S substituting for Ni at the metastable form of the coincidence interface of Si-terminated NiSi2(111) with O-terminated α-quartz SiO2(0001), substituting for Ni 0.7 Å from the interface plane, one solute atom per 0.88 nm², matched at 7:4 surface cells, rotated by 19.1°, SiO2 strained by 2.4% and 2.4% by r2SCAN meta-GGA (remark: not checked against measurements; an idealized interface, with no sites tried inside the SiO2; the partner has distorted; the clean interface may be only metastable; the solute relaxes over 1 Å off that site) => segregation energy relative to a substitutional site in bulk NiSi₂ (negative = favorable segregation) -4.10 eV
C substituting for Si at the Σ11 (113)[1-10] symmetric tilt grain boundary in fluorite NiSi2, substituting for Si 0.7 Å from the boundary plane, one solute atom per 0.72 nm² by r2SCAN meta-GGA (remark: not checked against measurements; the solute relaxes over 1 Å off that site) => segregation energy relative to a substitutional site in bulk NiSi₂ (negative = favorable segregation) -0.33 eV
Ni substituting for Si at the metastable form of the coincidence interface of Si-terminated NiSi2(111) with N-terminated TiN(111), substituting on the most open Si site, one antisite atom per 0.88 nm², matched at 7:12 surface cells, rotated by 10.9°, TiN strained by -2.8% and -2.8% by r2SCAN meta-GGA (remark: not checked against measurements; an idealized interface, with no sites tried inside the TiN; the clean interface may be only metastable) => segregation energy relative to a substitutional site in bulk NiSi₂ (negative = favorable segregation) 1.55 eV
S replacing Si at the coincidence interface between Si-terminated NiSi₂(111) and Si-terminated 3C-SiC(111), 1 solute per 1.13 nm², 9:13 surface unit cell match, twist angle 13.9°, SiC strain 2.9% and 2.9% by r2SCAN meta-GGA (remark: not checked against measurements; an idealized interface, with no sites tried inside the SiC) => impurity segregation energy at the most favourable site with respect to a substitutional lattice site in bulk NiSi₂ (negative = exothermic) -1.33 eV
Si substituting for Ni at the coincidence interface of Si-terminated NiSi2(111) with Ta-terminated WC-type TaN(0001), antisite coverage of 1 per 0.88 nm², lattice matching 7:12 (surface cells), θ = 10.9°, ε(TaN) = -1%, -1% by DFT (PBEsol) (remark: not checked against measurements; an idealized interface, with no sites tried inside the TaN) => impurity segregation energy at the most favourable site with respect to a substitutional lattice site in bulk NiSi₂ (negative = exothermic) -1.08 eV